Simulation summary

When tricarbonyl(trimethylenemethane)ruthenium adsorbed on (101) face of α-cristobalite (SiO$_{2}$) bearing 4.9 single silanol groups per square nanometer (in-plane cell area 1.63 nm²) is calculated with transition-state theory on HSE06-D3(BJ)//r²SCAN+rVV10 (remark: not checked against measurements), the Arrhenius activation energy E$_{a}$,des for desorption of the intact molecule, T = 250 °C is 0.54 eV, the log10(k$_{des}$/s⁻¹) for molecular desorption at 150 °C is 10.3, the log10(k$_{des}$/s⁻¹) for molecular desorption at 250 °C is 11.5, the log10(k$_{des}$/s⁻¹) for molecular desorption at 350 °C is 12.3 and the log10(k$_{des}$/s⁻¹) for molecular desorption at 450 °C is 12.9.
We ran transition-state theory on r²SCAN+rVV10 on tris(acetylacetonato)ruthenium adsorbed on a-HfO$_{2}$ slab with 6.7 surface OH per nm² (in-plane cell area 2.39 nm²) (remark: not checked against measurements; one patch of a glass that a learned potential made) and found that its Arrhenius activation energy E$_{a}$,des for desorption of the intact molecule, T = 250 °C is 1.46 eV, its log10 of the prefactor of molecular desorption in s⁻¹ at 250 °C is 20.9, its log10(k$_{des}$/s⁻¹) for molecular desorption at 150 °C is 3.5, its log10(k$_{des}$/s⁻¹) for molecular desorption at 250 °C is 6.9, its log10(k$_{des}$/s⁻¹) for molecular desorption at 350 °C is 9.1 and its log10(k$_{des}$/s⁻¹) for molecular desorption at 450 °C is 10.7.
When WF6 adsorbed on a full inhibitor layer of butanethiol (bound by BuSH → C4H9S* + ½ H2; 6.1 per nm²), less one molecule per cell, on bare tungsten(110) (in-plane cell area 1.48 nm²) is calculated with transition-state theory on r²SCAN+rVV10 (remark: not checked against measurements; the inhibitors move aside, over an unknown barrier; the reference layer relaxed to a lower form; with estimated vibrations), the Arrhenius activation energy E$_{a}$,des for desorption of the intact molecule, T = 400 °C is 1.90 eV, the log10 of the prefactor of molecular desorption in s⁻¹ at 400 °C is 17.7, the log10(k$_{des}$/s⁻¹) for molecular desorption at 250 °C is -0.6, the log10(k$_{des}$/s⁻¹) for molecular desorption at 400 °C is 3.5 and the log10(k$_{des}$/s⁻¹) for molecular desorption at 550 °C is 6.1.
When bis(cyclopentadienyl)cobalt adsorbed on a full inhibitor layer of aniline (bound by aniline → C6H6N* + ½ H2; 1.9 per nm²) on bare Ru(0001) (1.57 nm² cell) is calculated with transition-state theory on optB88-vdW//r²SCAN+rVV10 (remark: not checked against measurements; with estimated vibrations), the Arrhenius activation energy E$_{a}$,des for desorption of the intact molecule, T = 250 °C is 1.02 eV, the log10(k$_{des}$/s⁻¹) for molecular desorption at 150 °C is 4.3, the log10(k$_{des}$/s⁻¹) for molecular desorption at 250 °C is 6.7 and the log10(k$_{des}$/s⁻¹) for molecular desorption at 350 °C is 8.2.